[r²SCAN+rVV10] (Ca, Si)-codoped w-AlN with Ca on 16.7% and Si on 16.7% of cation sites, (0001) film at -3% biaxial strain, one quasi-random Al32Ca8Si8N48 cell, single domain (remark: not checked against measurements): elastic constant C11 = 349 GPa, elastic constant C12 = 158 GPa, elastic constant C13 = 106 GPa, elastic constant C33 = 347 GPa, elastic constant C44 = 79 GPa
[r²SCAN] wz-Al0.75Sc0.25N with O impurities on 6.25% of anion lattice sites, compensated by vacancies on 2.08% of cation lattice sites, (0001) film at +2% biaxial strain, one quasi-random Al35Sc12N45O3 cell, single domain (remark: not checked against measurements): elastic constant C11 = 294 GPa, elastic constant C12 = 123 GPa, elastic constant C13 = 114 GPa, elastic constant C33 = 206 GPa, elastic constant C44 = 112 GPa
[LDA] polar orthorhombic (Pca21) HfO2 with Gd on 12.5% of the cation sites, Ti on 6.25% of the cation sites and compensating vacancies on 3.12% of the O sites, stress-free, one quasi-random Hf26Gd4Ti2O62 cell, single domain, axis 1 the long one and 3 along the polarization as counted from fluorite (remark: not checked against measurements; the polar phase is strongly distorted): elastic constant C11 = 374 GPa, elastic constant C22 = 399 GPa, elastic constant C33 = 395 GPa, elastic constant C23 = 140 GPa, elastic constant C13 = 124 GPa, elastic constant C12 = 158 GPa
[GGA-PBEsol] wurtzite AlN with In on 8.33% of the cation sites, with the dopants filling adjacent basal planes in turn, stress-free, Al44In4N48 cell, single domain (remark: not checked against measurements): elastic constant C11 = 356 GPa, elastic constant C12 = 131 GPa, elastic constant C13 = 105 GPa, elastic constant C33 = 347 GPa, elastic constant C44 = 101 GPa
[r²SCAN+rVV10] La-doped wurtzite Al0.67Sc0.33N with La on 16.7% of cation sites, (0001) film at -1% biaxial strain, one quasi-random Al24Sc16La8N48 cell, single domain (remark: not checked against measurements): elastic constant C11 = 208 GPa, elastic constant C12 = 127 GPa, elastic constant C13 = 116 GPa, elastic constant C33 = 209 GPa, elastic constant C44 = 65 GPa
[GGA-PBEsol] polar orthorhombic Hf0.5Zr0.5O2 (space group 29) with cation-site Sr at 3.12% and compensating O vacancies on 1.56% of the O sublattice, (001) film at -2% biaxial strain, one quasi-random Zr16Hf15SrO63 cell, single domain, axis 1 the long one and 3 along the polarization as counted from fluorite (remark: not checked against measurements): elastic constant C11 = 419 GPa, elastic constant C22 = 366 GPa, elastic constant C33 = 388 GPa, elastic constant C23 = 138 GPa, elastic constant C13 = 138 GPa, elastic constant C12 = 186 GPa
[r²SCAN] oxygen-deficient ferroelectric o-phase ZrO2 (Pca2_1), uncompensated, O-site vacancy fraction 3.12%, stress-free, Zr32O62 cell, single domain, axis 1 the long one and 3 along the polarization as counted from fluorite (remark: not checked against measurements): elastic constant C11 = 353 GPa, elastic constant C22 = 371 GPa, elastic constant C33 = 344 GPa, elastic constant C23 = 118 GPa, elastic constant C13 = 103 GPa, elastic constant C12 = 139 GPa
[r²SCAN+rVV10] Ga-doped wurtzite Al0.67Sc0.33N with Ga on 25% of cation sites, stress-free, one quasi-random Al20Sc16Ga12N48 cell, single domain (remark: not checked against measurements): elastic constant C11 = 303 GPa, elastic constant C12 = 148 GPa, elastic constant C13 = 131 GPa, elastic constant C33 = 221 GPa, elastic constant C44 = 92 GPa